amorphous Ti-doped GeO2 (14 cation % Ti) by r2SCAN+rVV10 (remark: a learned potential made the glass) → average Z*(Ge) 3.39 e, average Z*(O) -1.74 e, average Z*(Ti) 4.07 e